α-Al2O3 (R-3c, rhombohedral), hydrogen interstitial next to hafnium at the aluminum position, charge 0, atom: Al with 1 H at 1.77 Å and 6 O at 1.88 to 2.06 Å, 1.8 Å from the defect by r2SCAN => ground-state Bader charge of Al 2.51 e, shift in the QTAIM atomic charge of Al from its value in the defect-free crystal 0.00 e
one Al atom on free-standing pristine monolayer 1H-MoS2, where it lands by r2SCAN+rVV10 => q_Bader(Al) 1.02 e, nearest-neighbour Al–S distance 2.56 Å, nearest-neighbour Al–Mo distance 3.29 Å
monoclinic ZrO2 (P21/c, monoclinic), hydrogen interstitial next to aluminum at the zirconium position, charge 0, atom: Al with 6 O at 1.87 to 2.13 Å, part of the defect by r2SCAN => ground-state Bader charge of Al 2.52 e
Al atom dissolved interstitially in amorphous MgSiO3, charge 0, mean over cells by r2SCAN (remark: a learned potential made the glass) => q_Bader(Al) at the migration saddle 1.31 e, transition-state total magnetic moment for migration 1 μB, d_min(Al–X), X = any atom, migration saddle point 1.85 Å, E_strain(TS) of the amorphous host, migration 5.99 eV
Cu (Fm-3m, cubic), Al_Cu at the unstable stacking fault along the 1/2[1-10] slip path on (110) by r2SCAN => aluminum Bader net charge at the nearest site to the fault plane 1.71 e, shortest interatomic distance from Al at the site adjacent to the fault plane (closest site) 2.349 Å, Bader charge of Al far from the fault 1.76 e, nearest-neighbor distance of Al far from the fault 2.544 Å, defect relaxation volume away from the fault, in the bulk-like region 2.5 Å3
monoclinic HfO2 (P21/c, monoclinic), tin at the hafnium position next to aluminum at the hafnium position, charge -3, atom: Al with 6 O at 1.84 to 2.17 Å, part of the defect by r2SCAN => ground-state Bader charge of Al 2.52 e
sinoite (Si2N2O), hydrogen interstitial next to aluminum at the silicon position, charge 0, atom: Al with 1 O at 1.70 Å and 3 N at 1.80 to 1.96 Å, part of the defect by r2SCAN => ground-state Bader charge of Al 2.44 e
extra aluminum atom in a borosilicate glass with four B to 15 Si atoms, charge +1, mean over cells by r2SCAN (remark: the glass is a bond-switching model) => Al Bader charge, initial configuration of migration 2.60 e, net spin moment at the initial site of the migration path 0 μB, nearest-neighbour distance of Al in the initial state of migration 1.69 Å, E_strain of the glass (initial state of migration) 10.98 eV
bare AlN(10-10), surface Al atom (bonded to 3 N, and to Cl of the adsorbate; 0.1 Å above the adsorbate-free surface's top heavy atom) beside reacted BCl3 (split into BCl2 (on Al and N) and Cl (on Al)), coverage 1.08 per nm² by r2SCAN on r2SCAN+rVV10 geometries (remark: other products may be lower) => ground-state Bader charge of Al 2.40 e, Bader atomic charge q(Al) in the core-hole final state, hole charge counted 2.66 e
α-cristobalite SiO2(101) with 4.9 single silanols per nm², Al atom (in CH5AlN; bonded to N and C, and to 2 O of the surface) of the adsorbed product of the step O-AlMe2* + NH3 → O-AlMe(NH2)* + CH4 (earlier: AlMe3 monomer binds at O-H and loses Me as CH4), coverage 0.61 per nm² by r2SCAN on r2SCAN+rVV10 geometries (remark: the product may have lower forms) => ground-state Bader charge of Al 2.41 e, Bader atomic charge q(Al) in the core-hole final state, hole charge counted 2.72 e, extra electrons in the adsorbate's Bader volumes with the core hole relative to the ground state (overestimate of charge transfer) 0.25
hydroxylated (0001) surface of wurtzite ZnO with 5.6 bridging OH groups per nm², Al atom (in AlCl2; bonded to 2 Cl, and to 2 O of the surface) of the adsorbed product of the step O-H* + AlCl3 → O-AlCl2* + HCl, coverage 0.92 per nm² by r2SCAN on r2SCAN+rVV10 geometries (remark: the slab has an unscreened polarization field; the product may have lower forms) => ground-state Bader charge of Al 2.43 e, Bader atomic charge q(Al) in the core-hole final state, hole charge counted 2.73 e, extra electrons in the adsorbate's Bader volumes with the core hole relative to the ground state (overestimate of charge transfer) 0.35
W (Im-3m, cubic), vacancy-mediated migration of aluminum, on W's site, paired with a vacancy of W by r2SCAN => Bader charge on Al in the most stable configuration 1.46 e, μ(Al) in the lowest-energy state 0.0 μB, defect-induced volume change upon relaxation, lowest-energy state -6.2 Å3, nearest aluminum-tungsten separation in the lowest-energy state 2.73 Å
bare RuAl(110), surface Al atom (bonded to 6 Ru and 2 Al, and to O of the adsorbate; 0.2 Å above the adsorbate-free surface's top heavy atom) beside reacted AlMe2(OiPr) (split into C4H10AlO (on Al and Ru) and CH3 (on Ru)), coverage 1.00 per nm² by r2SCAN on r2SCAN+rVV10 geometries (remark: other products may be lower) => ground-state Bader charge of Al 1.96 e, Bader atomic charge q(Al) in the core-hole final state, hole charge counted 0.68 e
Al substituted at the Zr position in non-crystalline Cu50Zr50, mean over sites by r2SCAN (remark: a learned potential made the glass) => q_Bader(Al) 0.48 e, V_B(Al) 14.7 Å3, local magnetic moment of Al 0.0 μB, nearest-neighbor distance of Al 2.62 Å
TaN (tantalum nitride) (P-6m2, hexagonal), aluminum at the tantalum position by r2SCAN => Al Bader charge 2.35 e, magnetic moment on the Al atom 0.0 μB, trace of the relaxation volume tensor -2.0 Å3, shortest Al-N interatomic distance 2.23 Å, shortest Al-Ta interatomic distance 2.87 Å
isolated Al atom on a suspended pristine 1H-MoSe2 monolayer, where it lands by r2SCAN+rVV10 => q_Bader(Al) 0.93 e, nearest-neighbour Al–Se distance 2.67 Å
TiN (titanium nitride) (Fm-3m, cubic), migration of the aluminum interstitial by r2SCAN => q_Bader(Al) at the transition state 2.39 e, magnetic moment of Al at the transition state 0.0 μB, saddle-point relaxation volume 20.5 Å3, d_min(Al-N) at the TS 1.75 Å, d_min(Al-Ti) at the TS 2.11 Å
bare NiSi (010) substrate (Pnma axes, b < a, c), Al atom (bonded to 3 Cl, and to Si of the surface) of intact adsorbed AlCl3, coverage 0.89 per nm² by r2SCAN on r2SCAN+rVV10 geometries (remark: the thin slab distorts; the surface is metastable, as it has a lower form) => ground-state Bader charge of Al 2.20 e, Bader atomic charge q(Al) in the core-hole final state, hole charge counted 1.48 e, extra electrons in the adsorbate's Bader volumes with the core hole relative to the ground state (overestimate of charge transfer) 1.41
Al atom dissolved interstitially in amorphous TiB2, relaxed from the largest voids, mean over sites by r2SCAN (remark: a learned potential made the glass) => Bader effective charge of Al at its stable site, positive for electron loss 1.90 e, Al Bader volume at the local minimum 6.5 Å3, magnetic moment of Al at rest (not at a saddle point) 0.0 μB, nearest-neighbour distance from Al at its equilibrium position 2.14 Å
Al atom dissolved interstitially in amorphous Ni50Zr50, relaxed from the largest voids, mean over sites by r2SCAN (remark: a learned potential made the glass) => q_Bader(Al) at the lowest-barrier saddle point 0.49 e, Al Bader volume in the transition state for the lowest-barrier migration hop 14.0 Å3, μ(Al) at the saddle point, lowest-barrier hop 0.0 μB, distance from Al to its nearest atom at the easiest hop's saddle 2.38 Å
interstitial Al atom in OSG (SiCOH) with two methyl groups per three Si atoms, charge +2, mean over cells' lowest sites by r2SCAN (remark: the glass is a bond-switching model) => q_Bader(Al) 1.86 e, total magnetisation 1 μB
an extra Al atom in amorphous Ti35Al15N50, relaxed from the largest voids, mean over sites by r2SCAN (remark: a learned potential made the glass) => q_Bader(Al) at the lowest-barrier saddle point 2.15 e, Al Bader volume in the transition state for the lowest-barrier migration hop 6.1 Å3, μ(Al) at the saddle point, lowest-barrier hop 0.0 μB, distance from Al to its nearest atom at the easiest hop's saddle 1.80 Å
rutile SnO2 (P42/mnm), Al on Sn's site next to Ta on Sn's site, charge 0, atom: Al with 6 O at 1.91 to 2.08 Å, part of the defect by r2SCAN => ground-state Bader charge of Al 2.53 e
CoSi2 (cobalt silicide) (Fm-3m, cubic), aluminum at the silicon position by r2SCAN => Al Bader charge 2.20 e, magnetic moment on the Al atom 0.0 μB, trace of the relaxation volume tensor 3.1 Å3, shortest Al-Co interatomic distance 2.37 Å, shortest Al-Si interatomic distance 2.66 Å